Calculated properties

| crystal | symmetry | system | theory | remark | specific surface energy [J/m2] |
|---|---|---|---|---|---|
| Ca3Au2Bi2 | Cmmm | (021) facet | DFT-PBEsol | - | 0.69 |
| TmAgTe2 | P-3m1 | (10-11) surface | DFT-r2SCAN | - | 0.31 |
| SnSe2 | Pa-3 | (100) surface | DFT-r2SCAN | - | 0.09 |
| In3AlBi4 | P-43m | (331) surface | DFT-r2SCAN | - | 0.44 |
| Tb2NiSi3 | P6/mmm | (21-31) facet, without spin polarization | DFT-r2SCAN | - | 1.62 |
| LaMg6Sn2 | P4/mmm | (103) facet | DFT-r2SCAN | - | 0.72 |
| SrNb2O4 | Pbcm | (010) facet | DFT-r2SCAN | - | 1.17 |
| ZrNi4Pt | F-43m | (210) facet | DFT-r2SCAN | - | 2.50 |
| AgHg2BSe4 | I-4 | (110) facet | DFT-r2SCAN | - | 0.25 |
| Na2MgSiO4 | Pc | (011) surface | DFT-r2SCAN | may be polar | 0.99 |
| NaRu2O4 | Pnma | (011) facet | DFT-r2SCAN | - | 1.32 |
| LaPd3S4 | Pm-3n | (221) facet | DFT-r2SCAN | - | 0.89 |
| Ti6C5 | P-3m1 | (0001) facet | DFT-r2SCAN | - | 1.53 |
| Cu2MnAlSe4 | I-4 | (101) surface | DFT-r2SCAN | - | 0.52 |
| LiSrVF6 | P-31c | (20-21) facet | DFT-r2SCAN | may be polar | 0.56 |
| cadmium niobate | Fd-3m | (210) facet | DFT-r2SCAN | perhaps lowered by a distortion | 1.34 |
| LaPd2In | P63/mmc | (10-12) facet | DFT-r2SCAN | - | 1.04 |
| Ti5VFe4 | R-3m | (0001) surface | DFT-r2SCAN | - | 2.38 |
| Ba2CuS2Br2 | I4/mmm | (001) surface | r2SCAN+rVV10 | - | 0.29 |
| W2FeB2 | Immm | (011) facet | DFT-r2SCAN | - | 3.76 |
| Cu2ZrTe3 | C2/m | (60-1) surface | r2SCAN+rVV10 | - | 0.42 |
| Mg2Si2AsP3 | C2 | (11-1) facet | DFT-r2SCAN | - | 0.86 |
| HoIrSi3 | I4mm | (112) facet | DFT-r2SCAN | - | 1.40 |
| CdBeS2 | Pna21 | (010) surface | DFT-r2SCAN | - | 0.47 |